Calculated properties

Formula & System & Functional & Remark & ⁶⁷Zn quadrupole coupling C_Q (eQV_zz/h) [MHz] \\
\hline
reduced-density amorphous InGaZnO4 (ρ = 4.75 g cm⁻³) & Zn atom (bonded to 3 O; 2.40 Å from the defect) at an O vacancy holding two H (charge +2; as one H on metal and a hydroxyl; the missing O was bonded to 2 In and 1 Ga; nearest metals Ga at 1.7 Å, In at 2.0 Å, In at 2.3 Å, In at 3.6 Å and Zn at 4.6 Å) & LAK on r2SCAN geometries & such values missed their lab check; a learned potential made the glass & 54.3 \\